Compound	Symmetry	System	Method	Ionization potential (IP) [eV]
Fr2PdH6	Fm-3m	(110) surface, 12.8 Å film	PBEsol	4.99